DFT results

r2SCAN+rVV10 gives La$_{4}$AsTe$_{2}$Se in P2/m a R at λ = 450 nm of 23 %, a R at λ = 550 nm of 19 %, a R at λ = 633 nm of 12 % and a R at λ = 650 nm of 11 %.
DFT (r2SCAN) predicts that Ca$_{2}$Zn$_{2}$Ge$_{3}$ in Cmcm has a R at λ = 450 nm of 54 %, a R at λ = 550 nm of 51 %, a R at λ = 633 nm of 49 % and a R at λ = 650 nm of 50 %.
DFT (r2SCAN) gives Pd4BiAs2 in P42/mnm a R at λ = 450 nm of 50 %, a R at λ = 550 nm of 58 %, a R at λ = 633 nm of 61 % and a R at λ = 650 nm of 62 %.
DFT (r2SCAN) gives BaZnGa in Imm2 a R at λ = 450 nm of 53 %, a R at λ = 550 nm of 56 %, a R at λ = 633 nm of 55 % and a R at λ = 650 nm of 55 %.
DFT (r2SCAN) gives SrRh6Se8 in R-3 a R at λ = 450 nm of 44 %, a R at λ = 550 nm of 48 %, a R at λ = 633 nm of 48 % and a R at λ = 650 nm of 48 %.
DFT (r2SCAN) predicts that CaYPd$_{2}$In$_{4}$ in Amm2 has a R at λ = 450 nm of 54 %, a R at λ = 550 nm of 53 %, a R at λ = 633 nm of 56 % and a R at λ = 650 nm of 57 %.
DFT (r2SCAN) predicts that La2YGa2 in P4/mbm has a R at λ = 450 nm of 51 %, a R at λ = 550 nm of 47 %, a R at λ = 633 nm of 49 % and a R at λ = 650 nm of 53 %.
DFT (r2SCAN) predicts that CuAu$_{3}$Ge in P2$_{1}$/m has a R at λ = 450 nm of 62 %, a R at λ = 550 nm of 65 %, a R at λ = 633 nm of 68 % and a R at λ = 650 nm of 68 %.